DFT results

Pt(MeCp)Me3 adsorbed on bare RuAl(110), coverage 1.00 per nm², intact
functional: r2SCAN+rVV10
remark: partly dissociated, with a bond stretched by over 18%; at best metastable, as a reacted form is lower in r2SCAN+rVV10
shortest interfacial Pt-Al bond, adsorbate Pt to substrate Al: 2.73 Å
shortest interfacial C-Al bond, adsorbate C to substrate Al: 2.29 Å